Simulation summary

Compound  Case  Theory  Remark  E_a from the adsorbed state [eV]
bare TiN(100)  reaction Co(CO)3(NO) → O* + C3CoNO3* at a full inhibitor layer of butanethiol (bound by BuSH → C4H9S* + ½ H2; 5.6 per nm²), 1.78 nm² cell  optB88-vdW//r²SCAN+rVV10  not checked against measurements; a higher saddle may lie on the way; an unconfirmed saddle; its electronic state is in doubt; the inhibitors move aside, over an unknown barrier; the reference layer relaxed to a lower form  2.65